Computed values

Compound; System; Method; Remark; Formation energy of the added O, relative to O2 at 0 K, uncorrected [eV]; Number of electrons accepted from the defect by the atoms of the bottom electrode itself, from Bader charge analysis; Defect-induced change in total Bader electron population of the top electrode's host atoms; Bader charge of the added O [e]; Depth of the added O past the electrode's first metal plane [Å]
short-circuited TiN(111)/Hf0.5Zr0.5O2(001)/TiN(111) capacitor with a polar Pca2_1 film and Ti-terminated electrodes; 8 cation planes thick, ordered alloy, rock-salt TiN strained to fit the film, abrupt single-domain model, polarization counted from cubic fluorite, polarized from bottom to top, with one added O atom in the top electrode, one per 79 Å², neutral cell; r2SCAN+rVV10; "not checked against measurements; an electrode reconstructed; the defect may be spread over several sites; the film became distorted at an interface"; -5.06; 0.08; -0.71; -1.46; 1.07